1. heavily germanium-doped AlAs (F-43m, 1.4×10²¹ dopant atoms/cm³ on 6.25% of the aluminum sites), periodic dopants in the neutral charge state, lattice vectors of the r2SCAN-relaxed undoped host, spin-orbit effects omitted: HSE06 on r2SCAN geometries (remark: not checked against measurements) projection of the CBM state onto Ge 6.5 %, energy of the minority-spin conduction band edge relative to the majority-spin edge 0.052 eV